Computed values

AsGa4P2Sb (Pmm2), +1% biaxial strain in the (100) plane by PBE → mean atomic volume 24.0 Å^3/atom
InN5Sc4 (Immm), -0.8% biaxial strain in the (010) plane by LDA → mean atomic volume 11.1 Å^3/atom
Al10CoMo (R-3) by MACE-MPA-0 (machine-learned potential) → lowest zone-center optical phonon frequency (negative if imaginary) 76.00 cm^-1
orthorhombic Ba2O4Si, at 6 GPa by PBEsol → longest O bond length in the first coordination shell 1.643 Å, volumetric strain -6.342 %
HO2Ta (P4/mmm), on the lattice of TaO2F by GW (G0W0@PBE) → calculated band gap 2.67 eV
GeSi3O8 (P2/m), +1% biaxial strain in the (010) plane by rigid-ion Morse (force field) → E(ε) − E(0) 2.135 meV/atom, average in-plane stress (σxx + σyy)/2 (tensile > 0) 3.885 GPa
NSc3Y (Pm-3m) by PET-OMat-S (machine-learned potential) → heat of formation -0.54 eV/atom
CdO2Sn (P4mm) by r2SCAN+D3(BJ) → mean atomic volume 16.7 Å^3/atom